DFT results

LAK on r2SCAN geometries run on low-density amorphous InGaZnO₄ (5.24 g/cm³), O atom (bonded to 3 In and 1 Zn at 2.10 to 2.29 Å), melt-quench model no. 3, without defects (remark: such values missed their lab check; a learned potential made the glass) finished: oxygen-17 quadrupolar coupling C_Q = 0.99 MHz